First-principles data

At the r2SCAN+U level, O4PbTi in I41md shows a ρ_calc of 7.26 g/cm3 and an energy relative to competing phases of 70 meV/atom.
At the r2SCAN+rVV10 level, indium metaphosphate in Cc shows a ρ_calc of 3.47 g/cm3, an energy relative to competing phases of -63 meV/atom and a cohesive energy Ec of 5.27 eV/atom. In experiments on it, the density is 3.41 g/cm³ (monoclinic, experimental density).
At the r2SCAN+rVV10 level, CaFeLaO6Sn in Pc shows a ρ_calc of 6.07 g/cm3, an energy relative to competing phases of 38 meV/atom and a cohesive energy Ec of 5.87 eV/atom.
At the r2SCAN level, Ga2O7Si2 in P21/c shows a ρ_calc of 4.24 g/cm3, an energy relative to competing phases of 32 meV/atom and a cohesive energy Ec of 5.74 eV/atom.